At the DFT (r2SCAN) level, Cd5HgZn2Te8 [P3m1, #156] shows a formation energy of -0.50 eV atom⁻¹.